DFT results

compound & case & theory & remark & result \\
\hline
(Ca, Hf) co-doped layered hexagonal GaN with 8.33% Ca and 8.33% Hf on the cation sites, layers held flat & wz (0001) in-plane lattice, ε$_{∥}$ = 0%, 1 SQS, Ga$_{40}$Ca$_{4}$Hf$_{4}$N$_{48}$ & DFT-LDA & not checked against measurements & lattice constant a 3.235 Å; lattice constant c 4.940 Å \\
hexacoordinate site on the (100) face of ScF$_{3}$ & ligand transfer F* + SiCl2(CH3)2 → Cl* + SiFCl(CH3)2, which hands Cl to a top Sc atom (originally bonded to 6 F), surface unit cell of 1.62 nm² & rev-vdW-DF2//r2SCAN+rVV10 & r2SCAN+rVV10 missed its lab check on barriers; a lower path may exist; a more strongly bound state lies off this path; other bonds change too; the barrier may be largely the molecule's release from another site; the saddle covers only part of the step & overall barrier (largest rise from any state to a later one, desorption included) 0.82 eV \\